First-principles data

| Formula | Case | Method | Al-As Wiberg bond order (bond to the leaving group) | Intrinsic atomic orbital charge on the central Al [e] | Intrinsic atomic orbital charge on the leaving As [e] |
|---|---|---|---|---|---|
| third saddle point along the reaction path for Al–As bond rupture by HF in water-solvated Al(OH)2(H2O)-AsH2 (cluster model for AlAs) | 3 further explicit waters, etchant at 1 mol/L, a path on which the metal first binds the new group; at this point: Al-As breaks | ωB97M-V/SMD//B3LYP-D4 | 0.38 | 1.46 | 0.25 |